Computed values

With hybrid DFT (HSE06), we obtain for the (001) surface of FrVTe2 (C2/c) (8.5 Å film) an electron affinity of 3.68 eV. With r2SCAN+rVV10, we obtain for the nickel germanide Ni2Ge (P6_3/mmc, no. 194) an electronic density of states near the Fermi level (within about 0.4 eV) of 0.546 states/eV per atom.